Computed values

Zr2Si (I4/mcm, no. 140)
functional: PBEsol
DOS within ~0.4 eV of EF: 0.600 states/eV per atom

Zr2Co2Au (P4/mbm, no. 127), neutral cobalt vacancy, 30-site supercell
functional: SG4
DOS within ~0.4 eV of EF: 0.947 states/eV per atom